First-principles data

- low-density non-crystalline InGaZnO4 (mass density 5.53 g/cm³), O atom (bonded to 1 In, 1 Ga and 2 Zn; 2.57 Å from the defect) at an O vacancy (charge 0; the missing O was bonded to 3 In and 1 Zn; nearest metals In at 1.7 Å, Zn at 2.0 Å, In at 2.5 Å, In at 2.9 Å and In at 2.9 Å): r²SCAN (remark: such values missed their lab check; a learned potential made the glass) ¹⁷O quadrupole coupling C_Q (eQV_zz/h) -3.00 MHz, electric-field-gradient (EFG) asymmetry η 0.72
- the reaction CH3CH2C(O)CHCCHC* + O* → CH3CHC(O)CHCCHC* + OH* on Ru(0001): RPBE//rev-vdW-DF2 (remark: the barrier may be too low, as DFT didn't follow the whole path) E_act vs. separately adsorbed reactants 1.17 eV